Calculated properties

Task: estimate the HSE06 on r²SCAN geometries result for a Zn atom (bonded to 3 O and 1 H; to 3 O without the defect; 1.73 Å from the defect) at an O vacancy holding one H (charge -1; as H on metal; the missing O was bonded to 4 Zn; nearest metals Zn at 1.6 Å, Zn at 1.7 Å, Zn at 1.7 Å, Zn at 2.2 Å and Zn at 3.5 Å) in amorphous Ga-Zn mixed oxide with a molar Ga-to-Zn ratio of 1:5 (remark: such values missed their lab check; a learned potential made the glass; metals trap two of the electrons, and in HSE06 such forms are almost never as stable as charge +1).
Answer: quadrupole coupling C_Q of ⁶⁷Zn -18.0 MHz

Q: What does LAK on r²SCAN geometries give for a Zn atom (bonded to 4 O; 3.51 Å from the defect) at an O vacancy (charge 0; the missing O was bonded to 1 Ga and 3 Zn; nearest metals Ga at 1.4 Å, Zn at 1.7 Å, Zn at 1.7 Å, Zn at 2.3 Å and Zn at 3.3 Å) in amorphous mixed oxide of indium, gallium and zinc in the atomic proportions 1:1:2 (remark: such values missed their lab check; a learned potential made the glass)?
A: The quadrupole coupling C_Q of ⁶⁷Zn is 19.8 MHz.

Q: What does LAK on r²SCAN geometries give for a Zn atom (bonded to 4 O; 3.79 Å from the defect) at an O vacancy holding one H (charge +1; as H on metal; the missing O was bonded to 2 In and 1 Zn; nearest metals Zn at 1.8 Å, In at 2.1 Å, In at 2.6 Å, In at 3.7 Å and Zn at 3.8 Å) in amorphous In-Zn mixed oxide with a molar In-to-Zn ratio of 2:1 (remark: such values missed their lab check; a learned potential made the glass; includes a lasting rearrangement of the glass)?
A: The quadrupole coupling C_Q of ⁶⁷Zn is 38.1 MHz.

Task: estimate the HSE06 on r²SCAN geometries result for a Zn atom (with a share of the trapped electrons; neighbours O at 1.94, 1.96 and 2.25 Å; nearest metal Zn at 2.42 Å; 1.64 Å from the defect) at an O vacancy (charge 0; the missing O was bonded to 2 Ga and 2 Zn; nearest metals Zn at 1.6 Å, Zn at 1.6 Å, Ga at 1.9 Å, Ga at 2.5 Å and Ga at 3.5 Å) in amorphous Ga-Zn mixed oxide with a molar Ga-to-Zn ratio of 2:1 (remark: such values missed their lab check; a learned potential made the glass).
Answer: quadrupole coupling C_Q of ⁶⁷Zn 26.4 MHz and field-gradient asymmetry η 0.23

Q: What does HSE06 on r²SCAN geometries give for a Zn atom (with a share of the trapped electrons; neighbours O at 1.99, 2.02 and 2.02 Å; nearest metal Ga at 2.62 Å; 1.97 Å from the defect) at an O vacancy with one H 2.2 Å away (charge -1; as H on metal; the missing O was bonded to 1 Ga and 3 Zn; the metals nearest to the vacant site are Ga at 1.5 Å, Zn at 1.7 Å, Zn at 1.8 Å, Zn at 2.0 Å and Ga at 3.3 Å) in amorphous Ga-Zn mixed oxide with a molar Ga-to-Zn ratio of 1:1 (remark: such values missed their lab check; a learned potential made the glass; metals trap two of the electrons)?
A: The quadrupole coupling C_Q of ⁶⁷Zn is 20.9 MHz and the field-gradient asymmetry η is 0.48.

Q: What does LAK on r²SCAN geometries give for a Zn atom (bonded to 5 O; 3.55 Å from the defect) at an O vacancy holding one H (charge +1; as H on metal; the missing O was bonded to 2 In and 2 Zn; nearest metals Zn at 1.9 Å, In at 2.1 Å, In at 2.2 Å, Zn at 2.7 Å and Zn at 3.4 Å) in amorphous In-Zn mixed oxide with a molar In-to-Zn ratio of 1:2 (remark: such values missed their lab check; a learned potential made the glass; includes a lasting rearrangement of the glass)?
A: The quadrupole coupling C_Q of ⁶⁷Zn is 28.1 MHz.

Q: What does LAK on r²SCAN geometries give for a Zn atom (bonded to 4 O; 3.85 Å from the defect) (the lower in coupling of 2 such) at two interstitial H from a split H2 (charge 0; as one H on metal and a hydroxyl; the metals nearest to either H are Zn at 1.6 Å, Zn at 2.4 Å, Zn at 2.5 Å, In at 2.6 Å and In at 2.7 Å) in amorphous In-Zn mixed oxide with a molar In-to-Zn ratio of 1:5 (remark: such values missed their lab check; a learned potential made the glass; includes a lasting rearrangement of the glass)?
A: The quadrupole coupling C_Q of ⁶⁷Zn is 19.7 MHz.

Q: What does LAK on r²SCAN geometries give for a Zn atom (bonded to 3 O and 1 H; to 4 O without the defect; 1.93 Å from the defect) at an O vacancy holding two H (charge 0; as two H on metals; the missing O was bonded to 2 Ga and 1 Zn; nearest metals Ga at 1.8 Å, Ga at 1.9 Å, Zn at 2.5 Å, Ga at 2.6 Å and Zn at 3.2 Å) in amorphous In-Ga-Zn oxide (In:Ga:Zn = 1:3:6) (remark: such values missed their lab check; a learned potential made the glass)?
A: The quadrupole coupling C_Q of ⁶⁷Zn is 41.2 MHz.

Q: What does HSE06 on r²SCAN geometries give for a Zn atom (bonded to 4 O; 3.40 Å from the defect) at an O vacancy (charge +2; the missing O was bonded to 1 In and 2 Zn; nearest metals Zn at 2.0 Å, In at 2.1 Å, Zn at 2.4 Å, Zn at 3.4 Å and Zn at 3.4 Å) in amorphous In-Zn mixed oxide with a molar In-to-Zn ratio of 1:1 (remark: such values missed their lab check; a learned potential made the glass; includes a lasting rearrangement of the glass)?
A: The quadrupole coupling C_Q of ⁶⁷Zn is 23.8 MHz.

Q: What does LAK on r²SCAN geometries give for a Zn atom (bonded to 5 O; 3.45 Å from the defect) at interstitial H (charge -1; as H on metal; nearest metals Ga at 1.7 Å, Ga at 1.9 Å, Ga at 2.8 Å, Ga at 2.9 Å and In at 3.3 Å) in amorphous mixed oxide of indium, gallium and zinc in the atomic proportions 3:2:1 (remark: such values missed their lab check; a learned potential made the glass; usually not the lowest form at this charge; the sign means little, as η is near 1)?
A: The quadrupole coupling C_Q of ⁶⁷Zn is -11.6 MHz.

Task: estimate the HSE06 on r²SCAN geometries result for a Zn atom (bonded to 5 O; to 4 O without the defect; 2.90 Å from the defect) at interstitial H (charge -1; as a hydroxyl; nearest metals In at 2.6 Å, Zn at 2.7 Å, In at 2.7 Å, Zn at 2.9 Å and Zn at 2.9 Å) in amorphous In-Zn oxide (In:Zn = 1:3) (remark: such values missed their lab check; a learned potential made the glass; it may ionize in a larger cell; metals trap two of the electrons, and in HSE06 such forms are almost never as stable as charge +1; includes a lasting rearrangement of the glass; the sign means little, as η is near 1).
Answer: quadrupole coupling C_Q of ⁶⁷Zn -27.7 MHz

Q: What does HSE06 on r²SCAN geometries give for a Zn atom (bonded to 4 O; 2.16 Å from the defect) at an O vacancy with one H 4.2 Å away (charge -1; as H on metal; the missing O was bonded to 2 In and 1 Zn; the metals nearest to the vacant site are In at 1.6 Å, In at 1.8 Å, Zn at 2.2 Å, Zn at 2.6 Å and In at 3.4 Å) in InGaZnO4 (amorphous, low density, 5.24 g/cm³) (remark: such values missed their lab check; a learned potential made the glass; metals trap two of the electrons, and in HSE06 such forms are almost never as stable as charge +1; the sign means little, as η is near 1)?
A: The quadrupole coupling C_Q of ⁶⁷Zn is -20.6 MHz.